First-principles data

cubic AuZnGe (#216), (110) surface plane, thickness t = 6.4 Å / r²SCAN+SOC / density of states within about 0.2 eV of the Fermi level: 0.304 states/eV per atom
hexagonal Sc₃FeGa₃Sn₂ (#189) / r²SCAN+rVV10 / density of states within about 0.2 eV of the Fermi level: 0.200 states/eV per atom
trigonal CoCu₂Al₃ (#156) / DFT (r2SCAN) / density of states within about 0.2 eV of the Fermi level: 0.415 states/eV per atom / spin polarisation near the Fermi level: -20.74 % / largest spin moment on one atom: 1.056 μB
Sc5Si3 (I4/mcm), (101) surface, 7.1 Å film / DFT-PBEsol / density of states within about 0.2 eV of the Fermi level: 1.139 states/eV per atom
tetragonal ZrInSn₂ (#123), (110) surface plane, thickness t = 5.5 Å / DFT-PBEsol (remark: doubtful) / density of states within about 0.2 eV of the Fermi level: 0.822 states/eV per atom
NbVB (I4/mmm), (001) surface, 13.0 Å film / r²SCAN+D3(BJ) / density of states within about 0.2 eV of the Fermi level: 0.699 states/eV per atom
tetragonal Ti₂Pd₃Ag (#123) / DFT-PBEsol / density of states within about 0.2 eV of the Fermi level: 1.071 states/eV per atom / shear modulus (Hill average): 44.99 GPa / Young's modulus (Hill average): 123.4 GPa / elastic constant C11: 206.0 GPa / elastic constant C12: 111.5 GPa / elastic constant C13: 152.9 GPa
Sr₂PdCuAs₄, thin film exposing the (110) face, thickness t ≈ 8 Å (ordered-cell indices), Ni substitution at the outermost Pd sites / BEEF-vdW / density of states within about 0.2 eV of the Fermi level: 0.456 states/eV per atom